| formula | space group | system | theory | remark | result |
|---|---|---|---|---|---|
| *Al(CH3)2 + *RuCl4 → *Al(CH3)2Cl + *RuCl3 on Al-terminated RuAl(100) | - | - | harmonic transition-state theory on RPBE//rev-vdW-DF2 | - | log10 of the forward rate constant in s⁻¹ at 200 °C, per site at unit coverages 8.8; log10 of the forward rate constant in s⁻¹ at 300 °C, per site at unit coverages 9.5; log10 of the forward rate constant in s⁻¹ at 400 °C, per site at unit coverages 9.9 |
| isolated neutral N–Te atom pair | - | lowest electronic state found, unrestricted calculation | scalar-relativistic MP2 | unlike r2SCAN's | N↑ − N↓ at 1 Å separation 1 |
| layered hexagonal (held flat) ZnO with Mg on 16.7% of the cation sites | - | clamped to the wurtzite phase's (0001) plane at +3% biaxial strain, one quasi-random Zn40Mg8O48 cell | DFT (PBEsol) | not checked against measurements | unit-cell dimension a 3.333 Å; c lattice parameter 4.598 Å |
| gas-phase dissociative ionization e⁻ + InMe2(hfac) → InMe(hfac)⁺ + CH3 + 2 e⁻ | - | hfac: hexafluoroacetylacetonato | ωB97M-V//ωB97X-D3(BJ) | not checked against measurements | 0 K thermochemical limit for the reaction 9.51 eV |
| amorphous Ga-Zn mixed oxide with a molar Ga-to-Zn ratio of 1:5 | - | Zn atom (bonded to 4 O; 3.80 Å from the defect) at interstitial H (charge -1; as a hydroxyl; nearest metals Zn at 2.4 Å, Zn at 2.4 Å, Zn at 2.4 Å, Ga at 2.9 Å and Zn at 2.9 Å) | r2SCAN meta-GGA | such values missed their lab check; a learned potential made the glass; metals trap two of the electrons, and in HSE06 such forms are almost never as stable as charge +1 | C_Q (e²qQ/h) of ⁶⁷Zn 19.2 MHz; quadrupole asymmetry parameter η 0.89 |
| Rh(111) with adsorbed Cr(CO)6 and no other surface species or termination layer | - | adsorbed as the whole molecule, 1.01 per square nanometre | r2SCAN+rVV10 | at best metastable, as a reacted form is lower in r2SCAN+rVV10 | adsorbate charge state from Bader charge analysis (net charge, electron gain negative) -0.08 e; adsorbate-induced work-function shift, Δφ -0.45 eV |
| gaseous SeH(SMe)⁺ | - | doublet, cation of: hydrido(methanethiolato)selenium | ωB97X-D3(BJ) | - | zero-point vibrational energy 1.292 eV; lowest harmonic wavenumber ν̃_min 106 cm-1; harmonic wavenumber of the highest-frequency mode 3191 cm-1 |
| gas-phase reaction SeH(SiH3) → SeH + SiH3 | - | - | ωB97M(2)//PBE0-D3(BJ) | - | bond dissociation enthalpy (BDE) at 298 K 322.5 kJ mol⁻¹ |
| monoclinic ZrO2 | - | Os substituting for Zr, μ_tot(q = +2) = 2 μB, μ_tot(q = +1) = 3 μB | DD-r2SCAN + one-dimensional multiphonon theory with HSE06 coupling | a lower electronic state was found; the carrier changes its orbital on the way; the host also self-traps holes; from an extrapolated curve; such values missed their lab check badly, and real capture can be far faster | direct MPE hole capture cross section at room temperature (initial charge +1) 7.4e-18 cm² |
| amorphous TiO2 with 4.1 OH/nm² | - | bis(ethylcyclopentadienyl)ruthenium adsorbed on a full inhibitor layer of trimethoxy(propyl)silane (bound by Si(nPr)(OMe)3 + H* → SiC5H13O2* + CH4O; 2.0 per nm²), less one molecule per cell,, supercell area 1.46 nm², p_gas = 10 Pa | transition-state theory on r2SCAN+rVV10 | not checked against measurements; one patch of a glass that a learned potential made; with estimated vibrations | log10 θeq of the intact molecule at 250 °C, neglecting reactions -6.1 |
| amorphous mixed oxide of indium, gallium and zinc in the atomic proportions 2:1:2 | - | In atom (bonded to 6 O; 3.85 Å from the defect) at an O vacancy holding one H (charge -1; as H on metal; the missing O was bonded to 2 Ga and 1 Zn; nearest metals Zn at 1.7 Å, Ga at 1.8 Å, Ga at 2.6 Å, Zn at 2.9 Å and In at 3.2 Å) | r2SCAN meta-GGA | such values missed their lab check, which had only other elements; a learned potential made the glass; it may ionize in a larger cell; metals trap two of the electrons, and in HSE06 such forms are almost never as stable as charge +1; includes a lasting rearrangement of the glass | indium-115 quadrupolar coupling C_Q -141 MHz; quadrupole asymmetry parameter η 0.25 |
| *CH3NHCH2 → *CH3NHCH + *H over Mo(110) | - | - | RPBE//rev-vdW-DF2 | - | activation energy (Ea) relative to the adsorbed reactant state 0.58 eV |
| CHNH2 adsorbed on Si-terminated Mo3Si(110) | - | - | rev-vdW-DF2 | - | minimum bond length from adsorbed-species carbon to surface silicon 1.89 Å; minimum bond length from adsorbed-species carbon to surface molybdenum 2.22 Å; minimum bond length from adsorbed-species nitrogen to surface molybdenum 2.26 Å; C–H bond length in the adsorbate 1.10 Å; C–N bond length in the adsorbate 1.49 Å; N–H bond length in the adsorbate 1.03 Å |
| CFCOH/Cu(111) adsorption system | - | - | rev-vdW-DF2 | this method missed its lab check on binding energies | Gibbs free energy change on adsorption (harmonic) at 200 °C and 10 Pa -1.30 eV; Gibbs free energy change on adsorption (harmonic) at 300 °C and 10 Pa -1.02 eV; Gibbs free energy change on adsorption (harmonic) at 400 °C and 10 Pa -0.74 eV |
| O-vacancy defect near the interface between Si4O5N2 and Si(001) | - | 0.3 Å into the amorphous Si4O5N2 from interface 1, total charge 0, reaction: Si-Si + H2 → Si-H + H-Si | HSE06 + transition-state theory with a kT/h prefactor | one path at one site in one model; not checked against measurements | lg(kf/s⁻¹), ZPE-corrected, at 125 °C -5.1; lg(kf/s⁻¹), ZPE-corrected, at 400 °C 2.5; log10 of the reverse-reaction rate per second with zero-point vibrational energy correction, 125 °C -14.8; log10 of the reverse-reaction rate per second with zero-point vibrational energy correction, 400 °C -3.2 |
| gaseous BClI | - | name: chloroiodoboron | B2GP-PLYP-D3(BJ)//ωB97X-D3(BJ) | not checked against measurements | vertical IP 8.18 eV; vertical electron affinity (VEA) 0.76 eV; adiabatic electron affinity EA_ad 1.55 eV; vertical detachment energy of the anion 2.42 eV |
| glassy InGaZnO4 | - | Ga atom (neighbours O at 1.79, 1.80 and 1.90 Å; H at 1.62 Å; nearest metal Zn at 3.00 Å; 1.62 Å from the defect) at an O vacancy holding two H (charge 0; as two H on metals; the missing O was bonded to 2 Ga and 1 Zn; nearest metals Ga at 1.7 Å, Ga at 1.9 Å, Zn at 2.0 Å, Zn at 3.8 Å and In at 3.9 Å) | HSE06 ΔSCF on r2SCAN geometries | not checked against measurements; a learned potential made the glass | gallium 2p core-level binding energy minus its mean value in the film without defects 0.20 eV |
| gaseous RuF3Cl⁻ | - | quartet, anion of: chlorotrifluororuthenium | ωB97X-D3(BJ) | - | zero-point vibrational energy 0.188 eV; lowest harmonic wavenumber ν̃_min 73 cm-1; harmonic wavenumber of the highest-frequency mode 621 cm-1 |
| adsorbed SiH3OC(CH3)(CHC(CH3)(O)) on Co(0001) | - | - | optB88-vdW//rev-vdW-DF2 | the same calculation in rev-vdW-DF2 missed its lab check on binding energies; a lower, chelated state may have been missed; some starts fell apart, so it may be short-lived | Gibbs free energy change on adsorption (harmonic) at 200 °C and 10 Pa 0.24 eV; Gibbs free energy change on adsorption (harmonic) at 300 °C and 10 Pa 0.50 eV; Gibbs free energy change on adsorption (harmonic) at 400 °C and 10 Pa 0.76 eV |
| clean AlN (10-10) | - | reaction Be (adatom) + Al (top layer) → Be (top layer) + Al (adatom) (an adatom's exchange into the top layer), 1.23 nm² surface cell | transition-state theory on r2SCAN+rVV10 | not checked against measurements | decadic logarithm of the kinetic constant for passing over the barrier, k in s⁻¹, at 1100 °C 8.9; decadic logarithm of the kinetic constant for passing over the barrier, k in s⁻¹, at 1350 °C 9.5; decadic logarithm of the kinetic constant for passing over the barrier, k in s⁻¹, at 1600 °C 10.0 |
| methylated a-SiO2 slab modeling SiOCH, bearing 2.8 Si-CH3 groups and 1.4 OH groups per nm² | - | reaction Ru(tmm)(CO)3 → Ru(tmm)(CO)2* + CO (Ru(tmm)(CO)3 = tricarbonyl(trimethylenemethane)ruthenium) at a full inhibitor layer of butylphosphonic acid (bound by BuPO3H2 + OH* → PC4H10O3* + H2O; 0.7 per nm²), 1.45 nm² supercell | ωB97M-V//r2SCAN+rVV10 | not checked against measurements; one patch of a glass that a learned potential made; the slab may have a lower form | transition-state energy relative to the separated reactants 0.99 eV; activation barrier from the adsorbed state 1.64 eV; shift of the transition-state energy by the inhibitor, inhibited less uninhibited surface, each at its best site -0.12 eV; energy of the adsorbed products relative to the separated reactants 0.84 eV; net reaction energy with reactants and products at infinite separation 1.04 eV |
| Hf | P6_3/mmc | Cd substituting for Hf at the I2 intrinsic stacking fault on (0001) | r2SCAN meta-GGA | - | nearest-neighbour distance of Cd at the site closest to the fault plane 3.166 Å; distance between Cd and its closest neighboring atom, far from the fault 3.134 Å; relaxation volume at a bulk-like site far from the fault plane -2.4 Å3 |
| RuO(C6H6)* dissociation into RuO* and C6H6* on Ru(10-11) | - | - | rev-vdW-DF2 | this method puts whole depositions too far uphill | ΔE of reaction with adsorbates at infinite separation -0.39 eV |
| 2×1-reconstructed clean Si(001) surface at −1.5% biaxial in-plane strain | - | neutral Ge atom on Si's site, 2.29 nm² surface cell | HSE06-D3(BJ)//r2SCAN+rVV10 | r2SCAN+rVV10 missed its lab check | E_seg(9→6), negative = favourable 0.00 eV |